Within r2SCAN, the niobium vanadium carbide NbV2C2 (space group R-3m) is found to have an avg. Bader charge (Nb) of 1.68 e, an avg. Bader charge (V) of 0.95 e and an avg. Bader charge (C) of -1.80 e.
Within r²SCAN+U, the scandium vanadium oxide Sc7V9O24 (space group P1) is found to have an avg. Bader charge (Sc) of 2.09 e, an avg. Bader charge (V) of 1.95 e and an avg. Bader charge (O) of -1.34 e.
Bi3SbO7 (space group P-1) was studied in r2SCAN, where its avg. Bader charge (Bi) equals 1.97 e, its avg. Bader charge (Sb) equals 3.08 e and its avg. Bader charge (O) equals -1.28 e.
SiBiP (space group P3m1) was studied in r²SCAN+rVV10, where its avg. Bader charge (Si) equals 1.47 e, its avg. Bader charge (Bi) equals 0.11 e and its avg. Bader charge (P) equals -1.57 e.
Hg2BrF (space group Cm) was studied in r²SCAN+rVV10, where its avg. Bader charge (Hg) equals 0.57 e, its avg. Bader charge (Br) equals -0.42 e and its avg. Bader charge (F) equals -0.72 e.
Within r²SCAN+U, NiCo2AsO6 (space group R3) is found to have an avg. Bader charge (Ni) of 1.37 e, an avg. Bader charge (Co) of 1.47 e, an avg. Bader charge (As) of 2.82 e and an avg. Bader charge (O) of -1.19 e.
Within r2SCAN, TaPt6Al (space group P4/mmm) is found to have an avg. Bader charge (Ta) of 1.89 e, an avg. Bader charge (Pt) of -0.66 e and an avg. Bader charge (Al) of 2.07 e.
Ti3Mn2Al3 (space group Immm) was studied in r2SCAN, where its avg. Bader charge (Ti) equals 0.86 e, its avg. Bader charge (Mn) equals -0.57 e and its avg. Bader charge (Al) equals -0.48 e.
the Ba-Ca-Sn compound Ba3Ca4Sn4 (space group Immm) was studied in r2SCAN, where its avg. Bader charge (Ba) equals 1.17 e, its avg. Bader charge (Ca) equals 1.31 e and its avg. Bader charge (Sn) equals -2.18 e.
Within r2SCAN, CaPd2Sb2 (space group I4/mmm) is found to have an avg. Bader charge (Ca) of 1.46 e, an avg. Bader charge (Pd) of -0.56 e and an avg. Bader charge (Sb) of -0.17 e.
the La-Gd-Tl compound LaGdTl6 (space group P4/mmm) was studied in r2SCAN, where its avg. Bader charge (La) equals 1.36 e, its avg. Bader charge (Gd) equals 1.41 e and its avg. Bader charge (Tl) equals -0.46 e.
Within r²SCAN+rVV10, La4SiTe2Se (space group P2/m) is found to have an avg. Bader charge (La) of 1.54 e, an avg. Bader charge (Si) of -1.97 e, an avg. Bader charge (Te) of -1.36 e and an avg. Bader charge (Se) of -1.48 e.
Within r2SCAN, Sc2MgAg2 (space group P4/mbm) is found to have an avg. Bader charge (Sc) of 1.51 e, an avg. Bader charge (Mg) of 1.19 e and an avg. Bader charge (Ag) of -2.10 e.
Tl3AgBe2F8 (space group P-3m1) was studied in r2SCAN, where its avg. Bader charge (Tl) equals 0.89 e, its avg. Bader charge (Ag) equals 0.79 e, its avg. Bader charge (Be) equals 1.78 e and its avg. Bader charge (F) equals -0.88 e.
Within r2SCAN, the silver gallium selenide Ag9GaSe6 (space group P2_13) is found to have an avg. Bader charge (Ag) of 0.30 e, an avg. Bader charge (Ga) of 1.09 e and an avg. Bader charge (Se) of -0.63 e.
the hafnium sulfide HfS2 (space group P2_1/m) was studied in r2SCAN, where its avg. Bader charge (Hf) equals 2.24 e and its avg. Bader charge (S) equals -1.12 e.